Simulation summary

GaAs (space group F-43m), Cd solute atom at an Ga lattice site, coherent TB on (111),, rotational twin, charge state -1 | r²SCAN (VASP) | QTAIM charge of Cd in the site adjacent to the fault plane 0.5 e | minimum Cd–As separation for the site nearest the fault plane 2.581 Å | off-center displacement of Cd at the site closest to the fault plane 0.01 Å | QTAIM charge of Cd at a site remote from the fault 0.5 e | minimum Cd–As distance far from the fault plane 2.578 Å | Cd off-site displacement (far from the fault plane) 0.00 Å
Mo (space group Im-3m), Cd on Mo's site at the top of the slip by 1/2[1-11] on (110) | r2SCAN | QTAIM charge of Cd in the site adjacent to the fault plane -0.27 e | d$_{NN}$(Cd), site closest to fault plane 2.792 Å | QTAIM charge of Cd at a site remote from the fault -0.25 e | shortest interatomic distance to Cd at a site far from the fault 2.801 Å | relaxation volume Ω$_{rel}$ in the bulk-like region distant from the fault 3.0 Å3
Al (space group Fm-3m), (111) cleavage through a layer of substitutional Cd on Al sites, cadmium sheet concentration 3.63/nm², equivalent to 1 in every 4 primitive planar cells, neutral supercell, split at an interlayer distance of 2.30 Å and then relaxed, Cd on the exposed face | r2SCAN | Bader charge on Cd -0.35 e | d$_{min}$(Cd-Al) 2.875 Å | z(Cd) − z(topmost host atom) 0.56 Å
Cd_i in a-SiN:H ([H] = 20 at.%), for q = +1, averaged over cells with only the lowest-energy site of each counted | r2SCAN (remark: the glass is a bond-switching model; the guest binds to a flaw of the glass in some cells) | Bader charge on the Cd atom 0.68 e | net spin moment 1 μB